We ran r2SCAN+rVV10 on Na2LuBiTe4 (R-3m) and found that its bulk modulus B_0 is 34 GPa. When Ba2SrO(O2)2 (I4/mmm) is calculated with DFT-r2SCAN, the bulk modulus B_0 is 79 GPa.